First-principles data

* CdGa4P4Se (R3m): BEEF-vdW CBM effective mass 0.08 m₀
* CdGa2Se3Te (P1): PBEsol CBM effective mass 0.12 m₀
* KNa2AuS2 (Pnnm): HSE06 CBM effective mass 0.78 m₀
* NaBeAs (P-6m2): mTASK CBM effective mass 0.65 m₀
* NaLuSb2O6 (R3): PBEsol CBM effective mass 0.46 m₀
* AgAlGeSe3S (P1): r2SCAN CBM effective mass 0.24 m₀
* Mg2ZnCdTi2O8 (Imm2): r2SCAN CBM effective mass 0.94 m₀
* B6NP5 (P3m1): HSE06 CBM effective mass 0.35 m₀
* In2Ga3As4Sb (I-4m2): HSE06 CBM effective mass 0.03 m₀
* Cd2Hg2ZnSe5 (Imm2): r2SCAN CBM effective mass 0.04 m₀
* KTlAu4Nb2S8 (Pm): HSE06 (remark: doubtful) CBM effective mass 0.70 m₀
* BaSc2HfO6 (R3): r2SCAN (remark: doubtful) CBM effective mass 2.31 m₀